Computed values

orthorhombic FeB(111) in Cmcm by PET-MAD → adsorption energy of intact H2 from a machine-learned potential, with geometries optimized by the same potential -0.65 eV
Cu2BeSnS4 in I-42m by DD-r²SCANH with spin-orbit coupling → energy by which the lowest direct gap exceeds the band gap with the DD-r2SCANH functional 0.00 eV
CaV2O6 in C2/m by GW (G0W0 from r²SCAN) → calculated bandgap 5.13 eV
tetragonal WBe4Cd3Sn8P16 in I-4 by r²SCAN → incompressibility 72 GPa
hexagonal SrPd3Cu2(21-32) in P6/mmm by r²SCAN+rVV10 → electron work function 3.96 eV
wurtz-stannite Li2CdSnS4 by HSE06 → calculated bandgap 3.07 eV [experimental value: band gap = 3.26 eV (orthorhombic)]
trigonal Fe7Co2(0001) in P-3m1 by r²SCAN → surface energy 2.83 J m-2
tetragonal CaCu2Sn2(001) in P4/nmm by r²SCAN → surface energy 0.92 J m-2
Sc2ZrN3 in Immm by r²SCAN+rVV10 → elongation of the Wulff shape 1.01, Wulff shape flatness 1.001, Wulff-averaged surface energy 1.73 J m-2, ΔEf (5 nm particle) -2.039 eV atom⁻¹, sphericity (Wulff construction) 0.81
tetragonal Mg2Cd2Te3Se in P-4m2 by r²SCAN+rVV10 → shear modulus 14 GPa, Young's modulus 38 GPa
monoclinic Ra2Ru3O8 in C2/m by r²SCAN → density ρ 7.26 g cm⁻³, E_compound − E_competing phases 82 meV atom⁻¹, cohesive energy 5.14 eV atom⁻¹
AlB2-type ScB2 in P6/mmm by r²SCAN → elongation of the Wulff shape 1.02, Wulff shape flatness 1, Wulff-averaged surface energy 2.535 J m-2, ΔEf (5 nm particle) -0.696 eV atom⁻¹, sphericity (Wulff construction) 0.92
monoclinic YMoN3 in C2/c by r²SCAN → incompressibility 60 GPa
CrB-type YGe, Tl as a dilute alloying solute by r²SCAN → dissolution energy of thallium 0.44 eV, Tl solution enthalpy at saturation 0.44 eV, change in crystal volume on incorporating a single thallium impurity 11.3 Å³
Li4Mo3O8 in C2, (11-1) surface by r²SCAN+U+rVV10 → surface energy 1.01 J m-2
hexagonal Fe6Ge2Si in P-62m by r²SCAN → highest magnetic moment on any atom 2.64 μ_B, magnetization 1.40 T, spin polarization ratio at the Fermi energy (absolute value) 52 %, magnetic energy difference ΔE = E_other − EFM (lowest-energy other order) 50 meV per magnetic atom
olivine-type LiScSiO4 by r²SCAN → single-particle level of the hole polaron measured from the VBM 2.12 eV, self-trapped hole (STH) binding energy 0.804 eV
tetragonal CdBeO2 in I-42d by G0W0 from r²SCAN (with r²SCAN's spin-orbit coupling added) → calculated G0W0+SOC direct band gap 3.53 eV, calculated Eg,dir − Eg (G0W0+SOC) 0.11 eV
Na3W2N5 in I41 by r²SCAN → calculated Eg^dir 2.61 eV
Au2HfAl in Fm-3m by r²SCAN → ΔHf -0.53 eV atom⁻¹
CaLaFeSnO6 in Pc, (010) surface by r²SCAN → IP 5.45 eV
trigonal RaCa2O3 in P-3m1 by r²SCAN → mean atomic volume 16.7 Å3/atom
monoclinic Hf5N2(22-1) in C2/c by r²SCAN+rVV10 → surface energy 2.31 J m-2
spinel CdAl2O4 by r²SCAN → density ρ 5.21 g cm⁻³, E_compound − E_competing phases 28 meV atom⁻¹, cohesive energy 5.50 eV atom⁻¹